Calculations on the reaction O-H* + MoCl5 → O-MoCl4* + HCl at a full inhibitor layer of ethanol (bound by EtOH + OH* → C2H5O* + H2O; 3.4 per nm²), less one molecule per cell, on amorphous SiO2 with 4.1 OH per nm² (1.45 nm² cell, gas at 10 Pa) with transition-state theory on optB88-vdW//r²SCAN+rVV10 (remark: not checked against measurements; from a constrained structure, not a true saddle; one patch of a glass that a learned potential made; the slab has a lower form; with estimated vibrations) yield a kB T² d ln k/dT for the reaction from the adsorbed state at 400 °C of 0.71 eV, a decadic logarithm of the rate coefficient in s⁻¹ for reaction out of the adsorbed state at 400 °C of 7.9 and a log10 of the reactive uptake coefficient at 400 °C of -1.4.
Calculations on the reaction HfCp2Cl2 → Hf(C5H5)2Cl* + Cl* (HfCp2Cl2 = dichlorobis(cyclopentadienyl)hafnium) at a full inhibitor layer of bis(dimethylamino)dimethylsilane (bound by SiMe2(NMe2)2 → SiC6H17N2* + ½ H2; 1.9 per nm²), less one molecule per cell, on bare Ru(0001) (1.57 nm² cell, gas at 10 Pa) with transition-state theory on rev-vdW-DF2//r²SCAN+rVV10 (remark: not checked against measurements; from a constrained structure, not a true saddle; with estimated vibrations) yield a kB T² d ln k/dT for the reaction from the adsorbed state at 250 °C of 0.77 eV, a decadic logarithm of the rate coefficient in s⁻¹ for reaction out of the adsorbed state at 250 °C of 5.7, a log10(k_rev/s⁻¹) at 250 °C of 8.7 and a log10 of the forward rate per site in s⁻¹ at 250 °C, ignoring the reverse reaction of 1.1.